formula, symmetry, case, functional, remark, result
Zn3S2Te, "P3m1, no. 156", "Sb-on-Te substitution, 1/4 substitution", hybrid DFT (HSE06), doubtful, net spin moment of the cell 0.000 μB; largest spin moment on one atom 0.000 μB
ordered Mg1.5Cd0.5SnO4, "C2/m, no. 12", "neutral Sn vacancy, supercell of 28 atoms", PBEsol+SOC, -, "net spin moment of the cell 3.996 μB; largest spin moment on one atom 0.597 μB; largest orbital moment on one atom, in size 0.016 μB"
VPt2Se4Te2, C2/m, "Bi substituting for Te, 1 in 6", HSEsol, -, net spin moment of the cell 4.811 μB; largest spin moment on one atom 1.893 μB
alpha-copper(II) orthovanadate, "P-1, no. 2", "Al-on-Cu substitution (4-fold site), 1/6 substitution", GAM, -, net spin moment of the cell 4 μB; largest spin moment on one atom 0.512 μB
monoclinic lanthanum tantalate, -, "W-on-Ta substitution, 1/4 substitution", DFT (PBEsol), doubtful, net spin moment of the cell 0.164 μB; largest spin moment on one atom 0.083 μB
2H-molybdenum ditelluride, "P6_3/mmc, no. 194", "vanadium-on-Mo substitution, 1/8 substitution", r2SCAN+rVV10, "doubtful: the moment doesn't fit the electron count, so bands are partly filled on this k-mesh", net spin moment of the cell 0.896 μB; largest spin moment on one atom 0.881 μB
cinnabar mercury telluride, -, "Mn-on-Hg substitution, 1/12 substitution", TASK, -, net spin moment of the cell 5.004 μB; largest spin moment on one atom 4.542 μB
rock-salt lead telluride, -, "Ta-on-Pb substitution, 1/16 substitution", DFT (r2SCAN), -, net spin moment of the cell 2.969 μB; largest spin moment on one atom 1.686 μB
β-indium monoselenide, "P6_3/mmc, no. 194", "Co-on-In substitution, 1/16 substitution", DFT (LDA), -, net spin moment of the cell 2 μB; largest spin moment on one atom 1.755 μB
RbK2BiI6, R3, "Sn substituting for Bi, 1 in 4", DFT (PBEsol), -, net spin moment of the cell 0.999 μB; largest spin moment on one atom 0.212 μB
AlBP2, Pmn21, "Zn substituting for Al, 1 in 8", DFT (PBEsol), doubtful, net spin moment of the cell 0.201 μB; largest spin moment on one atom 0.015 μB
BeCu2I4, "I-42m, no. 121", "neutral Be vacancy, supercell of 35 atoms", DFT (r2SCAN), "doubtful: the moment doesn't fit the electron count, so bands are partly filled on this k-mesh", net spin moment of the cell 0.807 μB; largest spin moment on one atom 0.045 μB
LaFeO3, Pnma, "S substituting for O (5-fold site), 1 in 24", DFT (PBEsol), doubtful, net spin moment of the cell 24.12 μB
Ba2V3O9, P21, "K substituting for Ba (10-fold site), 1 in 4", DFT (r2SCAN), -, net spin moment of the cell 1 μB; largest spin moment on one atom 0.620 μB
MgH4O2I2, C2/m, "Se substituting for I, 1 in 6", r2SCAN+D3(BJ), -, net spin moment of the cell 1 μB; largest spin moment on one atom 0.656 μB
ordered Cd0.875Hg0.125S0.75Se0.25, "P3m1, no. 156", "P-on-Se substitution (next to 4 Cd), 1/6 substitution", DFT (r2SCAN), doubtful, net spin moment of the cell 0.195 μB; largest spin moment on one atom 0.058 μB